reaction Si$_{3}$H$_{8}$* → SiH$_{3}$SiHSiH$_{3}$* + H* on Si-terminated CoSi$_{2}$(111) precovered with 4.0 (Cp) per nm², 1.49 nm² surface supercell | harmonic transition-state theory on RPBE//rev-vdW-DF2 (remark: the layer has a lower arrangement that the search missed; the barrier may be too high, as the path starts above the reactants' lowest state) | log10 of the reaction probability per collision from the gas (300 °C, if the layer doesn't block it): -26.0